Q: What does r²SCAN give for hexagonal Sr2PdGa3(10-13) (P-6m2, no. 187)?
A: The surface energy is 0.85 J/m2.

Q: What does r2SCAN+rVV10 give for tetragonal NaLaNb4O12(001) (I4/mmm, no. 139)?
A: The surface energy is 1.12 J/m2.

Q: What does r²SCAN give for the (211) surface of AcGaO3 (Pm-3m)?
A: The surface energy is 1.39 J/m2.

Task: estimate the r2SCAN+rVV10 result for monoclinic AgMgInSe3(111) (Cm, no. 8).
Answer: surface energy 0.57 J/m2

Task: estimate the r²SCAN result for tetragonal Fe4Ge(231) (I4/m, no. 87).
Answer: surface energy 1.96 J/m2

Q: What does r2SCAN+U give for cubic mercury chromite(311) (Fd-3m, no. 227) (remark: may be polar)?
A: The surface energy is 1.49 J/m2.

Q: What does r²SCAN give for hexagonal LaPoF(10-11) (P6_3/mmc, no. 194)?
A: The surface energy is 0.53 J/m2.

Q: What does r²SCAN give for orthorhombic Hf5Rh2In4(041) (Pbam, no. 55)?
A: The surface energy is 1.60 J/m2.

Q: What does r²SCAN give for tetragonal La4Cu3O4S4(116) (I-42m, no. 121)?
A: The surface energy is 0.78 J/m2.

Task: estimate the r²SCAN result for tetragonal Sr2CaBN3(110) (P4/mmm, no. 123).
Answer: surface energy 0.55 J/m2

Q: What does r²SCAN give for stannite-type copper cadmium tin sulfide(001)?
A: The surface energy is 0.33 J/m2.

Q: What does r2SCAN+rVV10 give for monoclinic MnIr2(001) (Cm, no. 8)?
A: The surface energy is 2.93 J/m2.

Q: What does r²SCAN give for hexagonal CaCuGe(10-12) (P-6m2, no. 187)?
A: The surface energy is 0.89 J/m2.

Q: What does r²SCAN give for monoclinic Nb6C5(131)?
A: The surface energy is 1.90 J/m2.

Q: What does r²SCAN give for orthorhombic W3B2(041) (Cmmm, no. 65)?
A: The surface energy is 3.07 J/m2.

Q: What does r²SCAN give for rhombohedral Mg4HgSe5(11-23) (R3m, no. 160)?
A: The surface energy is 0.53 J/m2.

Q: What does r²SCAN give for tetragonal Ag2MgGeTe4(101) (I-42m, no. 121)?
A: The surface energy is 0.29 J/m2.

Q: What does r²SCAN give for B2 ScCd(111)?
A: The surface energy is 1.39 J/m2.

Task: estimate the r²SCAN result for CrSi2-type niobium digermanide(11-20).
Answer: surface energy 1.62 J/m2

Task: estimate the r2SCAN+rVV10 result for monoclinic germanium ditelluride(012) (P2_1/c, no. 14).
Answer: surface energy 0.21 J/m2

Task: estimate the r²SCAN result for the (001) surface of Ca3Al2P4 (C2/c).
Answer: surface energy 0.80 J/m2

Task: estimate the r²SCAN result for tetragonal FeAlSi(110) (I4mm, no. 107).
Answer: surface energy 1.29 J/m2

Task: estimate the r²SCAN result for tetragonal AgCd2AlS4(110) (I-42m, no. 121).
Answer: surface energy 0.52 J/m2

Task: estimate the r²SCAN result for CuAl2-type Ta2Ni(312) (non-spin-polarized).
Answer: surface energy 2.93 J/m2